compound  system  theory  remark  result
surface reaction CCHCHCHCHC_ads → CCHCHCHCC_ads + H_ads on single-crystal Ir(100)  -  harmonic transition-state theory on RPBE//rev-vdW-DF2  -  log10 of the forward rate constant in s⁻¹ (200 °C) 8.2; log10 of the forward rate constant in s⁻¹ (300 °C) 9.1; log10 of the forward rate constant in s⁻¹ (400 °C) 9.7; log10 of the backward rate constant in s⁻¹ (300 °C, per site at unit coverages) 5.6
substitutional Mg on the Hf site in amorphous Hf$_{41}$Si$_{11}$N$_{48}$  averaged over sites  PBEsol on r2SCAN geometries  not checked against measurements; a learned potential made the glass; sites were chosen for an easy hop of the host's atom  binding energy to a neighbouring Hf vacancy (positive if they attract) -0.33 eV; barrier to hop into a neighbouring Hf vacancy 0.50 eV; activation energy of the vacancy hop relative to Hf's own (barrier difference less binding) -1.14 eV
bare monoclinic WO$_{3}$(001)  reaction InMe3 → InMe2* + Me* (dissociative adsorption), periodic surface cell, 1.08 nm²  rev-vdW-DF2//r2SCAN+rVV10  r2SCAN+rVV10 missed its lab check on barriers; a higher saddle may lie on the way; a lower path may exist; the saddle covers only a later part of the step; the saddle covers only part of the step  reverse barrier 0.00 eV
the gas-phase protolysis Rh(MeCp)(chd) + HI → Rh(chd)I + MeCpH  MeCpH: 1-methylcyclopentadiene, chd: 1,3-cyclohexadiene  ωB97X-D3(BJ)  -  reaction entropy at 298 K and 1 bar 48.6 J/(mol K); zero-point contribution to the reaction enthalpy 10.1 kJ/mol